DFT results

* low-density amorphous InGaZnO4 (5.24 g/cm³), O atom (bonded to 1 In and 2 Ga; 2.59 Å from the defect) at interstitial H (charge -1; as H on metal; nearest metals In at 1.7 Å, Ga at 2.7 Å, Zn at 3.0 Å, Zn at 3.3 Å and Ga at 3.5 Å): DFT-r2SCAN (remark: such values missed their lab check; a learned potential made the glass; usually not the lowest form at this charge) ¹⁷O NMR quadrupolar coupling parameter C_Q 6.13 MHz, ηQ 0.34
* silicon (space group Fd-3m), Sn substituting for Si at the 30° Shockley partial, Burgers vector 1/6⟨112⟩, line along ⟨110⟩, glide plane (111), core structure: glide set, with its core atoms paired along the line, one defect per 15.4 Å of line: DFT-r2SCAN (remark: this method missed its lab check) Eb to the dislocation (q = 0, Eb > 0 attractive) 0.33 eV